{"formula": "rhombohedral Ga4 Sb4 Te1 Zn1", "sg": "R3m", "xc": "r2SCAN meta-GGA", "magnetization M [Bohr magnetons per atom]": 0.00}
{"formula": "triclinic Au1 O3 Se1", "sg": "P-1", "xc": "r2SCAN+D4", "magnetization M [Bohr magnetons per atom]": 0.00}
{"formula": "monoclinic Bi1 S2 Sc1", "sg": "P2_1/m", "xc": "r2SCAN+rVV10", "magnetization M [Bohr magnetons per atom]": 0.00}
{"formula": "tetragonal As3 Ge1 Hf2", "sg": "P-4m2", "xc": "r2SCAN meta-GGA", "magnetization M [Bohr magnetons per atom]": 0.00}
{"formula": "tetragonal Ag3 K1 La20 S32", "sg": "I-4", "xc": "r2SCANh", "magnetization M [Bohr magnetons per atom]": 0.00}
{"formula": "tetragonal Ga1 La5 Sn2", "sg": "I4/mcm", "xc": "r2SCAN meta-GGA", "magnetization M [Bohr magnetons per atom]": 0.34}
{"formula": "LaNiIn", "sg": "P-62m", "xc": "r2SCAN+rVV10", "magnetization M [Bohr magnetons per atom]": 0.00}
{"formula": "hexagonal gadolinium indate", "xc": "r2SCANh", "remark": "the magnetic order is undecided", "magnetization M [Bohr magnetons per atom]": 0.47}
{"formula": "Ba6SnSbN2", "sg": "P-6m2", "xc": "r2SCAN meta-GGA", "magnetization M [Bohr magnetons per atom]": 0.09}
{"formula": "orthorhombic Cr1 In1 Mg1 S4", "sg": "Imma", "xc": "r2SCAN meta-GGA", "magnetization M [Bohr magnetons per atom]": 0.00}
{"formula": "Y3Ge5", "sg": "Fdd2", "xc": "DFT (PBEsol)", "magnetization M [Bohr magnetons per atom]": 0.00}
{"formula": "rhombohedral N2 Pr1 Zr1", "sg": "R-3m", "xc": "r2SCAN meta-GGA", "remark": "4f moments left out", "magnetization M [Bohr magnetons per atom]": 0.00}